Within TASK, a neutral K vacancy in NiSrK2N6O12 in Fm-3, #202 (44 atoms/cell) is found to have a total spin moment m_s of the cell of 3 Bohr magnetons and a max. atomic spin moment m_s of 1.174 Bohr magnetons.

Within HSE06, a neutral C vacancy (site 1 of 2) in Mo2W4C3 in Cm, #8 (27 atoms/cell) is found to have a mean density of states in a window of roughly ±0.4 eV centred on E_F of 0.412 states/eV per atom.